First-principles data

| Formula | Space group | System | Method | Result |
|---|---|---|---|---|
| Ni6In2C | #225 | neutral carbon vacancy (V_C), 36-atom cell | r²SCAN+rVV10 | density of states within about 0.4 eV of the Fermi level 0.476 states/eV per atom |
| Co2NiAg | #139 | iridium-on-cobalt substitution (Ir_Co), 1 in 18 | r2SCAN | density of states within about 0.4 eV of the Fermi level 0.857 states/eV per atom; spin polarisation near the Fermi level -69.01 %; net spin moment of the cell 39.54 μB; largest spin moment on one atom 2.065 μB |